Simulation summary

| formula | symmetry | case | functional | computed band gap Eg [eV] |
|---|---|---|---|---|
| C5Cl3MnO5Sn | P21/c | +2% biaxial strain in the (001) plane, other dimensions held | HSE06 hybrid DFT | 4.68 |
| tetragonal WCuRbO4 | I-4 | - | SCAN+rVV10 | 1.66 |
| orthorhombic GaZr5HfSb2 | Amm2 | -1% equibiaxial strain in (001) | HISS+SOC | 0.00 |
| orthorhombic Zn2PbO3 | Immm | - | DSH | 3.15 |
| Lu4SiGeS2 | Cmmm | - | DFT (PBEsol) | 0.00 |
| monoclinic LaCN2Cl | P21/m | -3.6% equibiaxial strain in (001) | HSE06@PBE | 4.93 |
| TiV2CrC4 | R3m | +1.5% biaxial strain in the (0001) plane, other dimensions held | DFT (PBEsol) | 0.00 |
| Ta5Rh | Cmmm | +2% uniaxial strain along [100] | r2SCAN meta-GGA | 0.00 |